According to transition-state theory on optB88-vdW//r²SCAN+rVV10, MoO2Cl2 adsorbed on a full inhibitor layer of methanesulfonic acid (bound by MeSO3H + NH2* → CH3SO3* + NH3; 3.4 per nm²), less one molecule per cell, on non-crystalline Si3N4 with 4.3 surface NH2 and 4.3 surface NH per square nanometer (supercell area of 1.16 nm²) (remark: not checked against measurements; one patch of a glass that a learned potential made; the slab has a lower form; with estimated vibrations) has a Arrhenius activation energy of molecular desorption (400 °C) of 1.14 eV, a log10 of the rate constant of molecular desorption in s⁻¹ (250 °C) of 7.2, a log10 of the rate constant of molecular desorption in s⁻¹ (400 °C) of 9.6 and a log10 of the rate constant of molecular desorption in s⁻¹ (550 °C) of 11.2. At the ωB97X-D3(BJ) level, gaseous SOCl⁻ (triplet, anion of: chlorooxosulfur) (remark: a ground state's spin is unsure) shows a Hirshfeld charge on the S atom of 0.11 e, a Hirshfeld charge on the O atom of -0.31 e, a Hirshfeld charge on the Cl atom of -0.80 e, a Hirshfeld spin population on the S atom of 1.30, a Hirshfeld spin population on the O atom of 0.66 and a Hirshfeld spin population on the Cl atom of 0.04. According to transition-state theory on optB88-vdW//r²SCAN+rVV10, tetrakis(dimethylamido)hafnium adsorbed on a full inhibitor layer of methanethiol (bound by MeSH → CH3S* + ½ H2; 6.1 per nm²) on bare Cu(111) (1.48 nm² cell) (remark: not checked against measurements; with estimated vibrations) has a log10 of the rate constant of molecular desorption in s⁻¹ (150 °C) of 9.9, a log10 of the rate constant of molecular desorption in s⁻¹ (250 °C) of 11.7 and a log10 of the rate constant of molecular desorption in s⁻¹ (350 °C) of 12.9. At the HSE06 (partly with r²SCAN force constants) + T-matrix and Boltzmann transport level, interstitial Mg in zinc-blende InP (F-43m) (charge +2, no free-carrier scattering) (remark: the same calculation in r2SCAN missed its lab check on dopants that give free carriers; the defect's scattering is probably a little low) shows a lattice thermal conductivity at 300 K (1e17 defects/cm³) of 71.6 W/(m K), a lattice thermal conductivity at 300 K (1e18 defects/cm³) of 70.3 W/(m K), a lattice thermal conductivity at 300 K (1e19 defects/cm³) of 60.7 W/(m K), a lattice thermal conductivity at 300 K (1e20 defects/cm³) of 33.7 W/(m K) and a lattice thermal conductivity at 300 K (1e21 defects/cm³) of 15.6 W/(m K). According to r²SCAN+rVV10, the band of the symmetric C-H stretch of CH3 bonded to Ga (2 modes per cell) at the reacting site after the step O-H* + GaMe3 → O-GaMe2* + CH4 on Q³ α-cristobalite SiO2(101) surface (4.9 SiOH nm⁻²) (simulation cell of 1.6 nm²) (remark: such values missed their lab check in r2SCAN+rVV10; the product may have lower forms) has a harmonic wavenumber (intensity-weighted mean) of 3025 cm-1, an anharmonic wavenumber (Morse estimate) of 2898 cm-1 and a harmonic wavenumber with D in place of H of 2171 cm-1. According to DFT-r2SCAN, a free-standing (010) nanofilm (thickness 1.84 nm) of nickel monosilicide (NiSi) (Pnma) (thickness: 11 atomic layers, adsorbate: F (ordered, top side only), coverage: 3.5 atoms/nm²) has a height of F above the film's highest atom of 1.47 Å and a shortest distance from adsorbed F to Si of 1.62 Å. At the r²SCAN+rVV10 level, the reaction GeCl4(g) → GeCl3* + Cl* (dissociative adsorption) at the two atoms of one dimer (bare Si and bare Si) on 2×1-reconstructed Si(001), otherwise H-terminated (surface supercell of 2.36 nm²) shows a length of the new Ge-Si bond in the product of 2.40 Å and a length of the new Cl-Si bond in the product of 2.07 Å. According to RPBE on rescaled rev-vdW-DF2 geometries, H in place of one Al atom in the top plane of the Al-terminated Al3Ta(110) surface (H sits at the side of the vacancy, whose formation is included) (remark: the same calculation in rev-vdW-DF2 missed its lab check on pure metals) has a substitution energy (H taken from gaseous ½ H2, Al returned to solid Al) of 1.04 eV and a segregation energy (from the like site 5.3 Å deep, negative if this site is favored) of -1.32 eV. At the transition-state theory on RPBE//r²SCAN+rVV10 level, the reaction SiH3* + H* → SiH2* + H2(g) (elimination from an adsorbed fragment; the group's H leaves with the other site's H) at two neighbouring atoms of a step's edge (Si-SiH3 and Si-H) on otherwise H-covered 4H-SiC(000-1) with bilayer steps (2.62 nm² cell) (remark: not checked against measurements) shows a log10 of the rate constant of crossing the barrier in s⁻¹ (1100 °C) of 3.6, a log10 of the rate constant of crossing the barrier in s⁻¹ (1350 °C) of 5.2 and a log10 of the rate constant of crossing the barrier in s⁻¹ (1600 °C) of 6.5. According to HSE06 on r²SCAN geometries, an O atom (bonded to 3 Ga; 2.71 Å from the defect) at an O vacancy (charge +2; the missing O was bonded to 1 Ga and 2 Zn; nearest metals Zn at 2.2 Å, Zn at 2.4 Å, Ga at 2.5 Å, Ga at 2.7 Å and Ga at 2.7 Å) in a-InGaZnO4 (cooling rate 270 K/ps) (remark: such values missed their lab check; a learned potential made the glass; includes a lasting rearrangement of the glass; the sign means little, as η is near 1) has a quadrupole coupling C_Q of ¹⁷O of 4.03 MHz. According to scalar-relativistic Hartree-Fock, an isolated pair of neutral Rb and Y atoms (lowest electronic state found, spin-unrestricted) (remark: unlike r2SCAN's) has a net number of unpaired spins (1.2 Å apart) of 6, a net number of unpaired spins (1.3 Å apart) of 2, a net number of unpaired spins (1.4 Å apart) of 2 and a net number of unpaired spins (1.5 Å apart) of 2. At the r²SCAN-D4//ωB97X-D3(BJ) level, the gas-phase addition MoOCl4 + BCl3 → Mo(BCl2O)Cl5 (remark: not checked against measurements) shows a transition-state enthalpy at 298 K (relative to the separated reactants, singlet path, step 1 of 2) of 47.2 kJ/mol. At the RPBE//rev-vdW-DF2 level, the reaction Mo(NH)F6* + H* → Mo(NH)F5* + HF* on Mo/N-terminated β-Mo2N(001) (remark: this method puts whole depositions too far uphill) shows a reaction energy (each species adsorbed separately) of 0.04 eV. At the ωB97M-V/C-PCM//B3LYP-D4 level, the Si–N bond-breaking reaction of Si(NHSiH3)2F-NHSiH3 (a cluster representing silicon nitride) with HF and H3PO4 in water (associative reaction path, 1 M etchant as a preformed complex, 3 added explicit waters) (remark: this method missed its lab check) shows a Gibbs energy of the reactant complex relative to the separated reactants (25 °C) of 29.8 kJ/mol, a Gibbs energy of the first transition state relative to the separated reactants (Si-F forms and H transfer, 25 °C) of 49.8 kJ/mol, a Gibbs energy of the first intermediate relative to the separated reactants (adduct, 25 °C) of -3.7 kJ/mol, a Gibbs energy of the second transition state relative to the separated reactants (2 H transfers, 25 °C) of 23.8 kJ/mol, a Gibbs energy of the second intermediate relative to the separated reactants (adduct, 25 °C) of 14.2 kJ/mol and a Gibbs energy of the third transition state relative to the separated reactants (Si-O forms, 25 °C) of 19.0 kJ/mol. According to ωB97M-V//ωB97X-D3(BJ), the gas-phase dissociative ionization e⁻ + GaMe(NH3) → GaMe + NH3⁺ + 2 e⁻ (remark: not checked against measurements) has a thermochemical threshold energy at 0 K of 10.41 eV. At the B3LYP-D4/C-PCM level, the second intermediate in the aqueous cleavage of the Si-Si bond of Si(SiH3)F2-SiH3 (a cluster model of silicon) by HF with acetic acid (3 further explicit waters, etchant at 1 mol/L, its parts already together, associative path; at this point: with the bond broken and a new group on the center) shows a Si-Si distance (bond to the leaving group) of 3.855 Å. At the DFT-r2SCAN level, an O atom (bonded to 3 Ga; 2.93 Å from the defect) at an O vacancy holding one H (charge +1; as H on metal; the missing O was bonded to 2 Ga and 2 Zn; nearest metals Ga at 1.8 Å, Zn at 2.0 Å, Ga at 2.5 Å, Zn at 2.7 Å and Zn at 2.9 Å) in amorphous gallium zinc oxide with an atomic Ga:Zn ratio of 1:1 (remark: not checked against measurements; a learned potential made the glass; without the cell's charged background, about 0.2 eV higher per unit of positive charge; with the core hole its sign may differ) shows an initial-state O 1s binding-energy shift (relative to its element's mean in the defect-free film) of -0.43 eV and an initial-state O 1s binding-energy shift (relative to the same atom without the defect) of 0.01 eV. At the DFT-r2SCAN level, a Si vacancy near the interface of SiO2 on the polar faces of 4H-SiC (model 4) (3.8 Å into the 4H-SiC from interface 2, the C face, (000-1), of 4H-SiC against SiO2, at a site bonded to 4 C) (remark: one site in one model; one charge is only metastable; the same calculation in HSE06 missed its lab check) shows a transition level above valence band of 4H-SiC (-3/-4) of 2.91 eV. In experiments on LaPb3 (Pm-3m), a = 4.893 Å (cubic). According to DFT-PBEsol, AuCu3-type LaPb3 has a lattice constant a of 4.882 Å. At the optB88-vdW//rev-vdW-DF2 level, the dissociation step *CHC(O)O → *CO2 + *CH on the (211) facet of Rh (remark: not checked against measurements) shows a reaction energy (each species adsorbed separately) of -0.51 eV. According to r²SCAN+rVV10, the reaction Ga-O + H2O → Ga-OH + H-O of one molecule with one Ga-O bond in vitreous Ga2O3 (attack at the Ga of one GaO5 unit, 1.84 Å bond taken as typical, leaving O shared by 3 Ga at 99° and 129° to this bond) (remark: a learned potential made the glass; other bonds change too; the attacked bond doesn't fully break) has a zero-point correction to the transition-state energy (relative to the free gas and the empty glass) of 0.00 eV and a zero-point correction to the reaction energy (from the free gas and the empty glass) of 0.12 eV. According to r²SCAN+rVV10, the reaction Hf(NMe2)4 → Hf(NMe2)3* + NMe2* (Hf(NMe2)4 = tetrakis(dimethylamido)hafnium) at a full inhibitor layer of hexamethyldisilazane (bound by SiMe3(NHSiMe3) → Si2C6H18N* + ½ H2; 1.9 per nm²) on clean Ru(0001) surface (supercell area of 1.57 nm²) (remark: an unconfirmed saddle; the inhibitors move aside, over an unknown barrier) has a Bader charge of the reacting Ru atom at the transition state of 0.20 e, a Bader charge of the reacting Hf atom at the transition state of 2.32 e and a Bader charge of the reacting N atom at the transition state of -1.13 e. At the harmonic transition-state theory on rev-vdW-DF2 level, the reaction Mo(CH2CCH2)Cp(CO)2* → MoCp(CO)2* + CH2CCH2* on Mo(321) (remark: this method missed its lab check on barriers; the barrier may be too low, as DFT didn't follow the whole path) shows a log10 of the forward rate constant in s⁻¹ (200 °C) of 2.8, a log10 of the forward rate constant in s⁻¹ (300 °C) of 4.8, a log10 of the forward rate constant in s⁻¹ (400 °C) of 6.1 and a log10 of the backward rate constant in s⁻¹ (300 °C, per site at unit coverages) of -3.0. According to DFT-r2SCAN, an O atom (bonded to 2 In and 1 Ga; 3.15 Å from the defect) at an O vacancy (charge 0; the missing O was bonded to 1 In and 2 Ga; nearest metals In at 1.1 Å, Ga at 1.5 Å, Ga at 3.2 Å, Ga at 3.3 Å and Ga at 3.4 Å) in amorphous In-Ga-Zn oxide (In:Ga:Zn = 1:4:1) (remark: not checked against measurements; a learned potential made the glass; includes a lasting rearrangement of the glass; with the core hole its sign may differ) has an initial-state O 1s binding-energy shift (relative to its element's mean in the defect-free film) of 0.17 eV and an initial-state O 1s binding-energy shift (relative to the same atom without the defect) of 0.05 eV. According to r²SCAN+rVV10, a 3-atom Co cluster on monolayer MoSe2 (lowest flat-lying form) (remark: the flat form isn't level) has a shortest Co-Co distance within the cluster of 2.34 Å, a shortest distance to a surface Se atom of 2.24 Å, a net Bader charge on the cluster of 0.77 e, a net Hirshfeld spin moment on the cluster of 5.2 μB and an adhesion energy against the free cluster frozen in this shape (positive if bound) of 3.48 eV. According to B3LYP-D4/C-PCM, the second activated complex formed as F⁻ breaks the Ge–Si bond of Ge(GeH3)(SiH3)(OH)-SiH3 (a cluster mimicking SiGe) in aqueous solution (3 further explicit waters, etchant at 1 mol/L, direct path with no adduct; at this point: H transfer) has a Ge-Si distance (bond to the leaving group) of 4.095 Å and a magnitude of the imaginary frequency of 1113 cm-1. According to ωB97M-V without VV10//ωB97X-D3(BJ), gaseous SiPh(OMe) (name: methoxo(phenyl)silicon) (remark: not checked against measurements) has a mean static electronic polarizability of 18.1 Å³. According to optB88-vdW//rev-vdW-DF2, splitting of CH3C(C)NCHCHN* into CH3CC* + NCHCHN* on the mixed aluminum/nickel-terminated NiAl(110) surface (remark: the same calculation in rev-vdW-DF2 missed its lab check) has an activation barrier from the adsorbed reactant of 1.00 eV. At the r²SCAN+rVV10 level, the etch step (*Ge)(*Si)SiF2 + HF(g) → (*Ge)SiF3 + *SiH (HF breaking the Si-Si back bond; once the site has reacted with 1 HF) on dimerized Si0.5Ge0.5(100)-(2×1) with all dimer atoms singly capped by hydrogen (at the Si that starts bonded to F at 1.60, F at 1.61, Si at 2.35 and Ge at 2.39 Å, whose 2.35 Å bond breaks, 1.22 nm² cell) (remark: its k-points omit Γ, so the gap may be too wide; one random arrangement of the alloy) shows a highest occupied level of the slab (before the step, relative to vacuum) of -5.23 eV and a lowest unoccupied level of the slab (before the step, relative to vacuum) of -3.51 eV. At the HSE06 on r²SCAN geometries level, an O atom (bonded to 1 In, 1 Ga and 2 Zn; 3.48 Å from the defect) at interstitial H (charge -1; as a hydroxyl; nearest metals Zn at 2.5 Å, In at 2.7 Å, In at 2.7 Å, In at 2.9 Å and Ga at 3.1 Å) in amorphous phase of In-Ga-Zn-O with 4:2:3 cation stoichiometry (remark: such values missed their lab check; a learned potential made the glass; it may ionize in a larger cell; metals trap two of the electrons, and in HSE06 such forms are almost never as stable as charge +1) shows a quadrupole coupling C_Q of ¹⁷O of 2.47 MHz. At the harmonic transition-state theory on optB88-vdW//rev-vdW-DF2 level, scission of surface-bound CH2C into surface-bound CH2 and a carbon adatom on Ir(211) (remark: the same calculation in rev-vdW-DF2 missed its lab check on barriers) shows a log10 of the forward rate constant in s⁻¹ (200 °C) of -3.2, a log10 of the forward rate constant in s⁻¹ (300 °C) of -0.3, a log10 of the forward rate constant in s⁻¹ (400 °C) of 1.8 and a log10 of the backward rate constant in s⁻¹ (300 °C, per site at unit coverages) of -1.0. According to DFT-r2SCAN, migration of the Cl interstitial in ruthenium aluminide (RuAl) (Pm-3m) (highest saddle point along the three-dimensional migration path, Cl adjacent to 3 Al and 2 Ru) has a shortest Cl-Al distance of 2.09 Å, a shortest Cl-Ru distance of 2.16 Å, a distance of Cl from the nearest ideal Al site of 1.52 Å and a length of Cl's hop of 2.11 Å.